Within HSE06 ΔSCF on r2SCAN+rVV10 geometries, a surface Si atom (bonded to 3 Si, and to P of the adsorbate; 0.5 Å below the adsorbate-free surface's top heavy atom) beside intact adsorbed PCl3 on clean Si(100)-p(2×2) with buckled dimers (surface concentration Γ = 0.85 nm⁻²) (remark: its lab check passed, but had no case like this; at best metastable, as a reacted form is lower) is found to have an E_B(Si 2p3/2) (adsorbate-free surface E_vac = 0, calibrated to one experimental line) of 104.95 eV and a Si 2p3/2 core-level shift with respect to the substrate line of 0.65 eV.
A Si atom (in a molecule with no bond to the surface; bonded to N and 3 C) of intact adsorbed SiMe3(NEt2) on am-SiO2 with a surface OH concentration of 4.1 per nm² (surface concentration Γ = 0.69 nm⁻²) was studied in r2SCAN ΔSCF on r2SCAN+rVV10 geometries (remark: its lab check passed, but had no case like this; one small patch, and a learned potential made the glass; the surface is metastable, as it has a lower form; at best metastable, as a reacted form is lower), where its E_B(Si 2p3/2) (adsorbate-free surface E_vac = 0, calibrated to one experimental line) equals 106.06 eV, its Si 2p3/2 core-level shift with respect to the substrate line equals -2.80 eV, its Si 2p3/2 CLS in the initial-state approximation, relative to the substrate peak equals -2.38 eV and its Si 2p3/2 XPS shift due to final-state effects, measured from the substrate's own peak equals -0.42 eV.